GaN (gallium mononitride), Pb on the Ga site, charge 0, spin 1/2, about C3v symmetry, nucleus: Ga with 4 N at 1.93 to 1.96 Å, 5.26 Å from the atom with the most spin, mean of 3 alike by HSE (remark: the isotropic part lacks core polarization) → isotropic hyperfine parameter a(⁶⁹Ga) -16.2 MHz, ⁶⁹Ga anisotropic hyperfine parameter b (A∥ = a + 2b) 1.83 MHz